Formula, Space group, Theory, Bulk modulus [GPa]
P2 Ta1 V3, I4mm, HSE, 236